Calculated properties

formula & symmetry & method & largest magnetic moment from the spin density integrated over an atomic sphere [μB] \\
\hline
FeIr5 & P4/mmm & DFT-r2SCAN & 3.02 \\